Calculated properties

DFT (PBE) predicts that a MgZnSSe(11$\bar{2}$0) slab [#160] (d$_{slab}$ = 4.0 Å) has a calculated smallest direct gap of 2.965 eV.